Computed values

According to N12, Ti4V2PdAu (space group Pm, #6) (remark: doubtful: it includes the strain energy of another functional's geometry) has a mixing energy relative to Ti2VAu and Ti2VPd in the Ama2 structure of 0.529 meV atom⁻¹.